Compound	Case	Functional	Remark	Zr-91 spin-dipolar hyperfine constant A<sub>dip</sub> (A∥ = A<sub>iso</sub> + 2A_dip) [MHz]
monoclinic ZrO<sub>2</sub>	Al–H defect pair (Al<sub>Zr</sub>–H<sub>i</sub>), charge -1, spin 1/2, about C1 symmetry, nucleus: Zr with 7 O at 2.08 to 2.25 Å, 3.31 Å from the atom with the most spin	PBEsol on HSE06 geometries	hardly checked against measurements for such a metal; this charge is never the stable one; the orbital term is left out, and may be large; the isotropic part lacks core polarization	-4.88